formula, symmetry, functional, remark, net magnetic moment μ [μB per atom]
tetragonal Ba₂TaOsO₆, P4/mmm, DFT (PBEsol), doubtful, 0.04